According to r²SCAN+rVV10, an AbA/BcB/CaC/AbA/BcB/AbA-stacked 6-layer WS₂ (stacking notation starts at the bottom, capitals mark anions) (remark: not checked against measurements) has a difference in mean electrostatic potential at the atomic sites (layer 5 minus layer 4, counted from the bottom) of -54.9 mV, a 2D electron density gained by layer 5 from layer 4 beneath it of 1.71 ×10¹² cm⁻², a difference in mean electrostatic potential at the atomic sites (layer 6 minus layer 5, counted from the bottom) of 45.9 mV and a 2D electron density gained by layer 6 from layer 5 beneath it of -1.65 ×10¹² cm⁻².